Computed values

## bare Si(100) in the p(2×2) buckled-dimer reconstruction, O atom (bonded to H and C) of intact adsorbed acetylacetone (enol), adsorbed at an areal density of 0.85/nm²
HSE06 ΔSCF on r2SCAN+rVV10 geometries results
remark: not checked against measurements; at best metastable, as a reacted form is lower
core-level O 1s binding-energy shift (relative to O bonded to H and C in gaseous Hacac): -1.67 eV

## TiN(111) slab capped by a complete O plane in place of the next N plane, with one O–H bond per three capping O atoms, surface O atom (bonded to 3 Ti, and to Al of the adsorbate; 0.1 Å above the adsorbate-free surface's top heavy atom) beside intact adsorbed AlMe2Cl, adsorbed at an areal density of 1.08/nm²
r2SCAN on r2SCAN+rVV10 geometries results
remark: an idealized termination
net Bader charge of the oxygen atom in the ground state: -1.44 e
Q$_{Bader}$ of O (final state, incl. core-hole charge): -0.91 e

## cubic Mo$_3$Al (Pm-3n), O interstitial, ground-state site, O source gas: O$_2$
RPBE on rescaled r2SCAN geometries results
remark: not checked against measurements
solution energy E$_{sol}$ excluding zero-point energy: 0.37 eV
solution energy E$_{sol}$ with r²SCAN ZPE: 0.43 eV

## methylated amorphous SiO2 (a model of SiOCH), with 2.8 Si-CH3 and 1.4 OH per nm², reaction O-H* + SiMe3(NHSiMe3) → O-SiMe3* + SiMe3(NH2) (SiMe3(NHSiMe3) = hexamethyldisilazane), 1.45 nm² cell
rev-vdW-DF2//r2SCAN+rVV10 results
remark: not checked against measurements; one patch of a glass that a learned potential made; the slab may have a lower form
E(adsorbed products) − E(separated reactants): -1.17 eV
reaction energy between isolated reactants and isolated products: -0.80 eV
reaction energy for desorption of the gaseous product: 0.37 eV

## one Y atom on free-standing monolayer 1H-WS2 with two S vacancies, one in each face and as close as they can be, where it lands
r2SCAN+rVV10 results
remark: this method missed its lab check
distance of the atom from the monolayer mid-plane: 2.34 Å

## atomic F adsorbed on Si-terminated tetragonal MoSi2(112) precovered with 12.1 F per nm², slab area 1.24 × 10⁻¹⁴ cm² per cell
RPBE//rev-vdW-DF2 results
remark: the same calculation in rev-vdW-DF2 missed its lab check on clean surfaces; the surface itself rearranges; the layer rearranges into a higher form than its reference, and a lower one may exist; may include a further rebuilding of the surface
binding energy to the surface (negative if bound): -4.07 eV
ΔE$_{ads}$ relative to the clean surface (positive = weaker adsorption): 1.14 eV

## clean silicon (001) surface with a 2×1 reconstruction, reaction Te (adatom) + Si (top layer) → Te (top layer) + Si (adatom) (an adatom's exchange into the top layer), slab model with a 2.36 nm² lateral cell
r2SCAN+rVV10 results
difference in zero-point energy between products and reactants (products minus reactants): -0.03 eV

## isolated neutral V–Lu diatomic system, spin-polarized (unrestricted), lowest state found
scalar-relativistic CCSD(T) results
remark: unlike r2SCAN's
net number of unpaired electrons at 1.3 Å: 2
net number of unpaired electrons at 1.4 Å: 2
net number of unpaired electrons at 1.5 Å: 2
net number of unpaired electrons at 1.6 Å: 2
net number of unpaired electrons at 2 Å: 6

## an O vacancy near the interface of amorphous ZrO2 on amorphous SiO2, 2.7 Å into the amorphous ZrO2 from interface 1, at a site bonded to 3 Zr
HISS results
remark: one site in one model; the glass itself may hold the carrier; includes a wider rearrangement of the stack; not converged with the cell's size; a lower structure may be missing; the same calculation in HSE06 missed its lab check
E$_t$ − E$_v$ (+2/+1), a-ZrO$_2$: 5.08 eV

## amorphous InGaZnO4, metal with a share of the trapped electrons at an O vacancy (charge 0)
HSE06 on r2SCAN geometries results
remark: such values missed their lab check; a learned potential made the glass; some sites may ionize in a larger cell; some sites include a lasting rearrangement of the glass
zinc-67 quadrupolar coupling magnitude C_Q averaged across 23 sites where the atom is zinc: 22.2 MHz
lower end of the range of ⁶⁷Zn C_Q magnitudes across 23 sites occupied by zinc: 9.5 MHz
largest absolute ⁶⁷Zn quadrupole coupling constant C_Q among 23 sites occupied by Zn: 51.1 MHz
SD (1σ) of abs(C_Q) for ⁶⁷Zn over 23 Zn sites: 10.6 MHz
size of the quadrupole coupling C_Q of ⁶⁷Zn (mean over the 3 sites where it's bonded to 2 O): 38.8 MHz
size of the quadrupole coupling C_Q of ⁶⁷Zn (mean over the 17 sites where it's bonded to 3 O): 21.0 MHz

## a-Si$_3$N$_4$ slab terminated by NH$_2$ (4.3 nm⁻²) and NH (4.3 nm⁻²), reaction C2H5S2* → C2H4S + S* + H* at a full inhibitor layer of 1,2-ethanedithiol (bound by ethanedithiol + NH2* → C2H5S2* + NH3; 3.4 per nm²), 1.16 nm² of surface per supercell
r2SCAN+rVV10 results
remark: this method missed its lab check on layers' densities and losses; its edge-sharing tetrahedra may be unusually reactive; one patch of a glass that a learned potential made; other bonds change too; the reference surface relaxed to a lower form; the slab has a lower form
activation energy E$_a$: 2.20 eV
reaction energy to the adsorbed products: 0.96 eV
reaction energy with products at infinite separation: 1.54 eV
reaction energy for desorption of the gaseous product: 0.58 eV

## gaseous ZnEt(NHtBu), name: (tert-butylamido)(ethyl)zinc
ωB97X-D3(BJ) results
Zn–C distance (center to ligand): 1.941 Å
distance between the zinc and nitrogen atoms: 1.816 Å
carbon–zinc–nitrogen angle: 178 °

## ZnEt2 adsorbed on Ru(0001), with a quarter layer of O in hcp hollows (2×2), non-dissociative adsorption, θ = 0.57 nm⁻²
r2SCAN+rVV10 results
remark: at best metastable, as a reacted form is lower in r2SCAN+rVV10
surface deformation energy: 0.05 eV
deformation energy of the adsorbate: 0.26 eV
interaction energy between the deformed adsorbate and the deformed surface: -1.83 eV
E$_{ads}$,nl (nonlocal dispersion part of the adsorption energy): -0.65 eV

## substitutional chlorine impurity (Cl_O) in amorphous In-Ga-Zn-O of composition In:Ga:Zn = 3:1:1, O site, originally CN = 4 with r(Zn–O) = 2.00, 2.06 Å and r(In–O) = 2.12, 2.21 Å
HSE06 hybrid DFT results
remark: a learned potential made the glass; not checked against measurements; one site in one model
ΔE for filling V_O with ½Cl$_2$ (q = 0 → +1, E$_F$ = E$_{CBM}$, negative if favorable): -2.31 eV
ΔE for filling V_O with ½Cl$_2$ (q = +2 → +1, E$_F$ = E$_{CBM}$, negative if favorable): -1.89 eV

## reaction Ti(CH3NCH2)(N(CH3)2)3* → Ti(N(CH3)2)3* + CH3NCH2* on Al-terminated γ-TiAl(110)
RPBE//rev-vdW-DF2 results
remark: this method puts whole depositions too far uphill
ΔE$_{rxn}$ (species adsorbed separately): -1.05 eV

## gaseous V(OMe), name: methoxovanadium
ωB97M-V//ωB97X-D3(BJ) results
remark: the triplet is spin-contaminated, so the true gap may differ much
quintet-to-triplet electronic energy change: 0.31 eV